With DFT-PBEsol, we obtain for Ar on Ir's site at the 1/2⟨110⟩ 60° dislocation in Ir (space group Fm-3m) (Burgers vector 1/2⟨110⟩, line along ⟨110⟩, glide plane (111), one defect per 8.1 Å of line) a distance of its best site from the core's centre of 3.6 Å.
With DFT-r2SCAN, we obtain for Si vacancy at the C-type core of the pure-edge Lomer dislocation in SiC (space group F-43m, No. 216) (Burgers vector 1/2⟨110⟩, line along ⟨110⟩, glide plane (001), core structure: 5/7 ring, one defect per 12.3 Å of line) (remark: the crystal between the cell's cores is strongly sheared; a neighbour fills the vacancy at the core or in the bulk) a distance of its best site from the core's centre (charge +1) of 0.9 Å.